Computed values

crystal; symmetry; case; functional; remark; result
RuAl₂; No. 139; ε_[001] = +1%, uniaxial; SG4; -; volume per atom 13.7 Å^3/atom
K₂HgCl₄; No. 12; -; HSE; doubtful: it includes the strain energy of another functional's geometry; ΔE_f -1.46 eV atom⁻¹
MgInF5; Immm; -; r²SCAN; -; calculated E_g^dir 5.032 eV
La₂PdNiPb₂; No. 187; -; GGA-PBEsol; -; "average DOS within approximately ±0.2 eV of the Fermi level 0.635 states/eV per atom; Voigt–Reuss–Hill shear modulus 28.54 GPa; Hill-averaged Young's modulus 75.80 GPa; elastic stiffness coefficient c11 139.6 GPa; elastic stiffness coefficient c12 94.22 GPa; elastic stiffness coefficient c13 53.23 GPa"
Ga₂Sc₃N₅; No. 12; -; HSE; -; calculated VBM–CBM gap 2.22 eV
Ba₂CuO₂ClBr; No. 107; -; MACE-MPA-0 (machine-learned potential); -; ΔE_f -2.10 eV atom⁻¹
Ti₃Cu₂In₃; No. 189; ε_biax = -0.8% in the (0001) plane; GGA-PBEsol; -; strain perpendicular to the (0001) plane 0.953 %
HfPd9Sn2; P4/mmm; -; LDA; -; ΔE_f -0.69 eV atom⁻¹